Calculated properties

crystal	symmetry	method	elastic stiffness c33 [GPa]	elastic stiffness c44 [GPa]	νH	longitudinal wave speed cL in a polycrystal [km/s]	speed of sound (shear waves, polycrystal) [km/s]	Debye temperature from elastic constants [K]
TiZr2Zn3	P4/mmm	HSE06	151.1	87.25	0.288	5.274	2.879	368.7